An isolated Hf solute atom in Sc3GaN [Pm-3m] was studied in r²SCAN (remark: it replaces Sc; with a chemical potential of -0.72 eV for the replaced atom), where its solution energy relative to the elemental solute equals -0.03 eV.
An isolated Cu solute atom in Ti6C2O [P42/mnm] was studied in r²SCAN (remark: it replaces Ti; with a chemical potential of -0.11 eV for the replaced atom), where its solution energy relative to the elemental solute equals 2.42 eV.
Within r²SCAN, an isolated Co solute atom in C40 tantalum disilicide (remark: it replaces Si; with a chemical potential of -0.22 eV for the replaced atom) is found to have a solution energy relative to the elemental solute of 0.86 eV.
A dilute P solute in Ti2Ge3Si [Pmma] was studied in r²SCAN (remark: it replaces Si; with a chemical potential of -0.27 eV for the replaced atom), where its solution energy relative to the elemental solute equals -0.23 eV.
An isolated Co solute atom in chromium aluminium carbide MAX phase [P63/mmc] was studied in r²SCAN (remark: it replaces Cr; with a chemical potential of -0.06 eV for the replaced atom), where its solution energy relative to the elemental solute equals 0.60 eV.
An isolated La solute atom in B20 cobalt monosilicide [P213] was studied in r²SCAN (remark: it replaces Si; with a chemical potential of -0.96 eV for the replaced atom), where its solution energy relative to the elemental solute equals 4.99 eV.
Within r²SCAN, an isolated Ga solute atom in ThAuSi [P-6m2] (remark: it replaces Au; with a chemical potential of -1.08 eV for the replaced atom) is found to have a solution energy relative to the elemental solute of -0.89 eV.
A dilute Ir solute in 4H-BaRuO3 [P63/mmc] was studied in r²SCAN (remark: it replaces Ru; with a chemical potential of -1.73 eV for the replaced atom), where its solution energy relative to the elemental solute equals -0.61 eV.
Within r²SCAN, an isolated Si solute atom in Pd7Se2 [P21/c] (remark: it replaces Se; with a chemical potential of -0.8 eV for the replaced atom) is found to have a solution energy relative to the elemental solute of -2.37 eV.
Within r²SCAN, an isolated Ag solute atom in monostrontium ruthenate (SrRuO3) [I4/mcm] (remark: it replaces Sr; with a chemical potential of -5.42 eV for the replaced atom) is found to have a solution energy relative to the elemental solute of 0.91 eV.
Within r²SCAN, an isolated S solute atom in Yb5Pb3 [P63/mcm] (remark: it replaces Pb; with a chemical potential of -0.84 eV for the replaced atom) is found to have a solution energy relative to the elemental solute of -2.92 eV.
An isolated Ru solute atom in ordered TiGe0.5Si1.5 [C2221] was studied in r²SCAN (remark: it replaces Ti; with a chemical potential of -1.54 eV for the replaced atom), where its solution energy relative to the elemental solute equals -0.87 eV.
An isolated Mn solute atom in Sb8Te9 [R-3m] was studied in r2SCAN+rVV10 (remark: it replaces Sb; with a chemical potential of -0.02 eV for the replaced atom), where its solution energy relative to the elemental solute equals -0.96 eV.
An isolated Al solute atom in Nb3GaC [Cmcm] was studied in r²SCAN (remark: it replaces Ga; with a chemical potential of -1.14 eV for the replaced atom), where its solution energy relative to the elemental solute equals -0.82 eV.
An isolated As solute atom in β1-Cu3Al was studied in r²SCAN (remark: it replaces Al; with a chemical potential of -0.61 eV for the replaced atom), where its solution energy relative to the elemental solute equals 0.65 eV.
An isolated Mo solute atom in TiNbN2 [P4/mmm] was studied in r²SCAN (remark: it replaces Nb; with a chemical potential of -1.65 eV for the replaced atom), where its solution energy relative to the elemental solute equals -0.04 eV.
An isolated Ga solute atom in V3Se4 [C2/m] was studied in r²SCAN (remark: it replaces V; with a chemical potential of -1.92 eV for the replaced atom), where its solution energy relative to the elemental solute equals -0.45 eV.
A dilute Zn solute in antiperovskite Sc3InN [Pm-3m] was studied in r²SCAN (remark: it replaces In; with a chemical potential of -1.95 eV for the replaced atom), where its solution energy relative to the elemental solute equals -1.27 eV.
An isolated Sb solute atom in triiron silicide (Fe3Si) [Fm-3m] was studied in r²SCAN (remark: it replaces Si; with a chemical potential of -0.62 eV for the replaced atom), where its solution energy relative to the elemental solute equals 1.27 eV.
An isolated Sc solute atom in Zr4CuP [P4/mcc] was studied in r²SCAN (remark: it replaces Zr; with a chemical potential of -0.06 eV for the replaced atom), where its solution energy relative to the elemental solute equals 0.14 eV.
An isolated W solute atom in L10 MnIr [P4/mmm] was studied in r²SCAN (remark: it replaces Mn; with a chemical potential of -0.91 eV for the replaced atom), where its solution energy relative to the elemental solute equals -0.32 eV.
An isolated Ga solute atom in fcc platinum was studied in r²SCAN (remark: it replaces Pt), where its solution energy relative to the elemental solute equals -1.81 eV, its ΔH_soln (at solute saturation) equals 0.11 eV, its solute relaxation volume equals -1.3 Å³ per solute atom and its E_bind of the solute with its most strongly bound neighboring vacancy equals 0.07 eV.
An isolated Zr solute atom in alpha-elemental tin [Fd-3m] was studied in r²SCAN (remark: it replaces Sn), where its solution energy relative to the elemental solute equals 1.63 eV, its ΔH_soln (at solute saturation) equals 2.93 eV and its solute relaxation volume equals 5.0 Å³ per solute atom.
An isolated Cu solute atom in NiAs-type scandium monotelluride [P63/mmc] was studied in r2SCAN+rVV10 (remark: it replaces Te; with a chemical potential of -2.6 eV for the replaced atom), where its solution energy relative to the elemental solute equals 0.46 eV.
An isolated Mn solute atom in TiFeP [Pnma] was studied in r²SCAN (remark: it replaces Fe; with a chemical potential of -0.33 eV for the replaced atom), where its solution energy relative to the elemental solute equals -0.58 eV.
Within r²SCAN, an isolated Cu solute atom in palladium (Pd) [Fm-3m] (remark: it replaces Pd) is found to have a solution energy relative to the elemental solute of -0.18 eV, a ΔH_soln (at solute saturation) of 0.06 eV and a solute relaxation volume of -3.1 Å³ per solute atom.
Dilute substitutional C on the Ge site in C54 titanium digermanide [Fddd] was studied in r²SCAN (remark: with a chemical potential of 0.0 eV for the replaced atom), where its solution energy relative to the elemental solute equals 3.18 eV.
Within r²SCAN, a dilute Ga solute in Mn3IrGe [P213] (remark: it replaces Ge; with a chemical potential of -0.21 eV for the replaced atom) is found to have a solution energy relative to the elemental solute of -0.45 eV.
A dilute O solute on C's site in Hf2InC MAX phase [P63/mmc] was studied in r²SCAN (remark: with a chemical potential of -2.62 eV for the replaced atom), where its solution energy relative to the elemental solute equals -5.13 eV.
Within r2SCAN+rVV10, a dilute Sn solute in rhombohedral Sb [R-3m] (remark: it replaces Sb) is found to have a solution energy relative to the elemental solute of -0.08 eV, a ΔH_soln (at solute saturation) of -0.06 eV and a solute relaxation volume of -4.5 Å³ per solute atom.
A dilute Mo solute in MnP-type PdGe [Pnma] was studied in r²SCAN (remark: it replaces Pd; with a chemical potential of -0.84 eV for the replaced atom), where its solution energy relative to the elemental solute equals 0.33 eV.
Within r²SCAN, a dilute Ga solute in RhTe [P63/mmc] (remark: it replaces Te; with a chemical potential of -0.73 eV for the replaced atom) is found to have a solution energy relative to the elemental solute of -1.20 eV.